[PBE+U] Pr₂VFeO₆ (P2₁/c): mean atomic volume = 12.4 Å^3/atom
[PBE] K4NaCl5 (I4/m), at 8 GPa: mean atomic volume = 23.6 Å^3/atom